First-principles data

aqueous-phase HCl attack that cleaves the Ti–O bond of the Ti-silicate model cluster Ti(OH)3-OSi(OH)3, pathway with the new ligand coordinating to the metal first, 3 additional explicit waters, preformed etchant complex at 1 mol/L by PBE0-D3(BJ)/SMD//B3LYP-D4 (remark: this method missed its lab check; includes the metal's uptake of water; the metal may hold too few waters; forms with a further bridge, which can be much lower, were left out) => Gibbs energy of the reactant complex relative to the separated reactants (25 °C) -15.9 kJ/mol, Gibbs energy of the first transition state relative to the separated reactants (Ti-Cl forms, 25 °C) -5.4 kJ/mol, Gibbs energy of the first intermediate relative to the separated reactants (with the bond whole and a new group other than water on the metal, 25 °C) -16.9 kJ/mol, Gibbs energy of the second transition state relative to the separated reactants (H transfer, 25 °C) 8.4 kJ/mol, Gibbs energy of the second intermediate relative to the separated reactants (with the bond whole and a new group other than water on the metal, 25 °C) 5.9 kJ/mol, Gibbs energy of the third transition state relative to the separated reactants (Ti-O breaks, 25 °C) 18.1 kJ/mol